HISS predicts that an O vacancy near the interface of orthorhombic Hf0.5Zr0.5O2(100) on amorphous SiO2 (4.6 Å into the amorphous SiO2 from interface 2, at a site bonded to 2 Si) (remark: one site in one model; not converged with the cell's size; the same calculation in HSE06 missed its lab check) has a CTL (+2/0) relative to the o-Hf0.5Zr0.5O2 VBM of 2.78 eV.